First-principles data

[one-shot HSE06 on r²SCAN+rVV10 orbitals and geometries] a free-standing (-111) film of 6 cation layers cut from monoclinic (P21/c) HfO2, bare (remark: not checked against measurements; the k-mesh can miss a band edge): two-surface average ionization energy (IE) = 7.60 eV, EA (average of both surfaces) = 2.20 eV, computed bandgap (counting any surface states) = 5.41 eV
[B3LYP-D4/C-PCM] second transition state in the aqueous cleavage of the Si-N bond of SiF3-N(SiH3)2 (a cluster model of silicon nitride) by water, 3 further explicit waters, in pure water, associative path; at this point: H transfer: distance between the central Si and the leaving N = 1.820 Å, unsigned wavenumber of the imaginary mode = 1019 cm⁻¹
[RPBE//rev-vdW-DF2] reaction Mo(N(CH3)2)4(g) + 4 O2(g) → Mo(s) + 8 CO(g) + 12 H2(g) + 2 N2(g) (remark: this method missed its lab check, putting depositions too far uphill): electronic contribution to the reaction energy = -4.85 eV, ΔG at 200 °C with each gas at 1 bar = -18.62 eV, ΔG at 300 °C with each gas at 1 bar = -20.91 eV, ΔG at 400 °C with each gas at 1 bar = -23.21 eV
[one-shot HSE06 on r²SCAN+rVV10 orbitals and geometries] free-standing (01-12)-cut membrane of corundum-structured Al2O3 (R-3c) comprising 7 cationic layers, indexed on a 4.8 × 4.8 × 13.0 Å cell, bare (remark: this method missed its lab check; the k-mesh can miss a band edge): bulk-referenced ionization potential on the side with the higher vacuum level = 10.00 eV, ionization energy from the bulk VBM at the surface with the lower vacuum level = 8.12 eV